Simulation summary

low-density a-InGaZnO4 (ρ = 5.24 g/cm³), Ga atom (bonded to 4 O at 1.80 to 1.94 Å), defect-free, quenched sample 1 by HSE06 on r²SCAN geometries (remark: such values missed their lab check; a learned potential made the glass) => C_Q(⁷¹Ga) 19.5 MHz